CH3CH2CH3 adsorbate on Al/Cu-terminated η2-CuAl(001) slab (axes b < c < a) was studied in optB88-vdW//rev-vdW-DF2 (remark: the same calculation in rev-vdW-DF2 missed its lab check), where its adsorption energy E_ads (negative = bound) equals -0.38 eV and its energy of formation from CH4(g) and H2(g) equals 0.96 eV.